{"formula": "RbLaTi2O6", "sg": "Pm-3m", "xc": "r2SCAN+rVV10", "average volume per atom [Å3/atom]": 12.1}